First-principles data

According to r2SCAN+rVV10, LaNiO2 (space group P4/mmm) has a cohesive energy E$_{coh}$ of 6.22 eV atom⁻¹.